Computed values

When a slab model of the (0001) surface of Pb (about 12 Å thick, with Na for the outermost Pb) is calculated with revPBE (remark: doubtful), the electronic density of states near the Fermi level (within about 0.2 eV) is 0.589 states/eV per atom.

We ran PBEsol on the (111) TiGa₃ surface (space group #221) (11.4 Å film) and found that its electronic density of states near the Fermi level (within about 0.2 eV) is 0.325 states/eV per atom.

When the (101) phi-AgIn₂ surface (8.9 Å film) is calculated with PBE (remark: doubtful), the electronic density of states near the Fermi level (within about 0.2 eV) is 0.353 states/eV per atom.

When the (100) orthorhombic RuB₂ surface (7.1 Å film) is calculated with optB88-vdW, the electronic density of states near the Fermi level (within about 0.2 eV) is 0.313 states/eV per atom.

We ran PBEsol on Pd (space group Fm-3m) and found that its electronic density of states near the Fermi level (within about 0.2 eV) is 2.246 states/eV per atom and its mean Fermi velocity ⟨vF⟩ is 2.773 10⁵ m/s.

When an ultrathin sheet of HfSnTe₃S (space group #6) (1 layer) is calculated with LDA+SOC (remark: doubtful), the electronic density of states near the Fermi level (within about 0.2 eV) is 0.274 states/eV per atom.

We ran PBEsol on PtNi2CuAl6 (space group P3m1) and found that its electronic density of states near the Fermi level (within about 0.2 eV) is 0.214 states/eV per atom.

We ran PBE on the (010) Mn₃Pd₂Au surface (space group #65) (6.0 Å film) and found that its electronic density of states near the Fermi level (within about 0.2 eV) is 0.585 states/eV per atom, its spin polarization near EF is -39.35 % and its largest atomic spin magnetic moment is 4.312 μ_B.

When the (010) surface of Nb5VN3 (space group Cm) (13.7 Å film) is calculated with PBE, the electronic density of states near the Fermi level (within about 0.2 eV) is 0.699 states/eV per atom.

We ran PBEsol on the (10-10) surface of 1T-LiTiS2 (space group P-3m1) (14.7 Å film) and found that its electronic density of states near the Fermi level (within about 0.2 eV) is 0.510 states/eV per atom.

We ran LDA on layered LiMoO2 (space group R-3m) and found that its electronic density of states near the Fermi level (within about 0.2 eV) is 0.241 states/eV per atom and its mean Fermi velocity ⟨vF⟩ is 6.649 10⁵ m/s.

When the (100) ε-Au₃In surface (9.4 Å film) is calculated with r²SCAN, the electronic density of states near the Fermi level (within about 0.2 eV) is 0.405 states/eV per atom.

We ran PBE on the (111) surface of Rh (space group Fm-3m) (6.6 Å film) (remark: doubtful: the k-mesh, or the interpolation on it, may be too coarse) and found that its electronic density of states near the Fermi level (within about 0.2 eV) is 1.742 states/eV per atom.

When the (010) TaWMo surface (space group #38) (9.0 Å film) is calculated with r²SCAN (remark: doubtful: the k-mesh, or the interpolation on it, may be too coarse), the electronic density of states near the Fermi level (within about 0.2 eV) is 0.657 states/eV per atom.

We ran PBEsol on WMoN (space group #160) and found that its electronic density of states near the Fermi level (within about 0.2 eV) is 0.547 states/eV per atom and its mean Fermi velocity ⟨vF⟩ is 4.050 10⁵ m/s.

When the (110) TiMoRe₂ surface (space group #225) (11.0 Å film) is calculated with r2SCAN+SOC, the electronic density of states near the Fermi level (within about 0.2 eV) is 0.792 states/eV per atom.